| Crystal | System | Method | Remark | Gibbs energy barrier at 25 °C (largest rise from the reactants or any minimum reached first) [kJ/mol] |
|---|---|---|---|---|
| H$_3$PO$_4$-aided breaking of the Si-Si bond by H2O under aqueous conditions in silicon modeled as the cluster Si(SiH$_3$)(OH)$_2$-SiH$_3$ | explicit solvation by 3 further H2O, 1 mol dm⁻³ etchant, associative mechanism as an alternative to the lowest route found | ωB97M-V/C-PCM//B3LYP-D4 | this method missed its lab check | 100.7 |